First-principles data

[r²SCAN+U shifted to the HSE06 gap] V₂OF₄ in C2/c, no. 15: static refractive index n(0) = 2.10, electronic contribution to the dielectric constant = 4.41, n(589 nm) = 2.42, long-wavelength refractive-index anisotropy = 1.195, optical birefringence at 589 nm = 1.831, photon energy hν at the 1 per micron onset of direct absorption = 2.93 eV
[r²SCAN+rVV10 shifted to the HSE06 gap] C₁₄H₁₅N₅S₂ in P1̄, no. 2: static refractive index n(0) = 1.88, electronic contribution to the dielectric constant = 3.53, n(589 nm) = 1.97, long-wavelength refractive-index anisotropy = 0.318, optical birefringence at 589 nm = 0.448, Abbe number (ν_d) = 9.0